Q: What does DFT (r2SCAN) give for Al7GaBa2 (No. 115)?
A: The E_f is -0.31 eV per atom.

Task: estimate the DFT (PBEsol) result for Ag2SbAlTe4 (I-4).
Answer: E_f -0.08 eV per atom